First-principles data

According to PBEsol, KCu<sub>8</sub>Se<sub>2</sub> (Cmmm) has a phonon-limited resistivity at 300 K along the best direction of 14.71 μΩ cm, a ratio of the highest to the lowest resistivity by direction of 7.63, a phonon-limited resistivity at 77 K by Ziman's formula of 4.58 μΩ cm, a rise of the phonon-limited resistivity with temperature at 300 K of 0.352 % per K, a Drude lifetime of the electrons at 300 K of 19.3 fs and a plasma energy in PBEsol of 3.20 eV.
According to PBEsol, NaSn2P2 (R-3m) has a phonon-limited resistivity at 300 K along the best direction of 73.37 μΩ cm, a ratio of the highest to the lowest resistivity by direction of 3.40, a phonon-limited resistivity at 77 K by Ziman's formula of 20.39 μΩ cm, a rise of the phonon-limited resistivity with temperature at 300 K of 0.35 % per K, a Drude lifetime of the electrons at 300 K of 6.9 fs and a plasma energy in PBEsol of 2.73 eV.